* α-GaN, Fe–H complex (Fe_Ga–H_i), charge +1, spin 5/2, about C3v symmetry, nucleus: Ga with 4 N at 1.93 to 2.08 Å, 4.29 Å from the atom with the most spin: HSE06 e²qQ/h for ⁶⁹Ga 31.1 MHz, nuclear quadrupole coupling asymmetry η 0.00, atomic spin population (Voronoi partitioning) 0.019 electrons, s-projected spin magnetization within the atom's PAW sphere 0.004 electrons, p-projected spin magnetization within the atom's PAW sphere 0.014 electrons, d-orbital spin population in the atom's PAW sphere 0.003 electrons
* monoclinic Ga2O3, N–vacancy complex (N_O–V_O), charge +2, spin 1/2, on the O site with 4 Ga at a mean 2.01 Å and the O site with 3 Ga at a mean 1.87 Å, about C1 symmetry, nucleus: Ga with 6 O at 1.92 to 2.09 Å, 3.43 Å from the atom with the most spin: DD-PBE0 on HSE06 geometries e²qQ/h for ⁶⁹Ga 12.5 MHz, atomic spin population (Voronoi partitioning) -0.001 electrons